Calculated properties

Task: estimate the ωB97M-V//r²SCAN+rVV10 result for O3 adsorbed on GaAs(100)-(2×2), ending in As-S pairs (coverage 0.78 per nm², reacted: split into 3 × O (on As and Ga), 2 O-O bonds opened) (remark: not checked against measurements; other products may be lower).
Answer: reactive adsorption energy from the gas (negative if exothermic) -8.22 eV

Task: estimate the HSE06-D3//r²SCAN+rVV10 result for acetylacetone (enol) adsorbed on bare amorphous HfO2 (coverage 0.84 per nm², reacted: split into C5H7O2 (on Hf) and H (on O), 1 O-H bond opened) (remark: not checked against measurements; one small patch, and a learned potential made the glass; other products may be lower).
Answer: reactive adsorption energy from the gas (negative if exothermic) -2.81 eV

Task: estimate the r²SCAN+rVV10 result for tetrakis(dimethylamino)tin(IV) adsorbed on clean titanium(0001) (coverage 0.84 per nm², reacted: split into SnC2H6N (on Ti), C2H5N (on Ti), 3 × H (on Ti), C2H6N (on Ti) and C2H4N (on Ti), 3 Sn-N and 3 C-H bonds opened) (remark: this method missed its lab check; may include a change of the slab's magnetic state; the slab's magnetism is unchecked; the slab's magnetism is probably much exaggerated).
Answer: reactive adsorption energy from the gas (negative if exothermic) -11.45 eV

Task: estimate the HSE06-D3//r²SCAN+rVV10 result for HBr adsorbed on bare amorphous Al2O3 (coverage 0.90 per nm², reacted: split into Br (on Al) and H (on O), 1 Br-H bond opened) (remark: not checked against measurements; one small patch, and a learned potential made the glass; other products may be lower).
Answer: reactive adsorption energy from the gas (negative if exothermic) -2.45 eV

Task: estimate the vdW-DF2 result for Zr(NMe2)4 adsorbed on bare TiN(111), ending in Ti (coverage 0.68 per nm², reacted: split into ZrC8H22N4 (on Ti) and 2 × H (on Ti), 2 C-H bonds opened) (remark: the same calculation in r2SCAN+rVV10 missed its lab check; other products may be lower).
Answer: reactive adsorption energy from the gas (negative if exothermic) -5.91 eV

Q: What does HSE06-D3//r²SCAN+rVV10 give for acetylacetone (enol) adsorbed on GaN(10-10), with one NH2 on each top Ga and one H on each top N (coverage 1.01 per nm², reacted: split into C5H7O2 (unbound) and H (on N), 1 O-H bond opened) (remark: not checked against measurements; other products may be lower)?
A: The reactive adsorption energy from the gas (negative if exothermic) is -1.28 eV.

Task: estimate the rev-vdW-DF2//r²SCAN+rVV10 result for F2 adsorbed on monolayer WS2 (freestanding) (coverage 0.72 per nm², reacted: split into 2 × F (on S), 1 F-F bond opened) (remark: not checked against measurements; other products may be lower).
Answer: reactive adsorption energy from the gas (negative if exothermic) -1.66 eV

Task: estimate the HSE06-D3//r²SCAN+rVV10 result for SiHMe3 adsorbed on Si0.5Ge0.5(100), with OH on each dimer's Si and H on its Ge, on alternate sides of the row (coverage 0.82 per nm², reacted: split into SiC3H10O (with OH from the surface, unbound) and H (on Si), 1 Si-H bond opened) (remark: not checked against measurements; one random arrangement of the alloy; other products may be lower).
Answer: reactive adsorption energy from the gas (negative if exothermic) -0.89 eV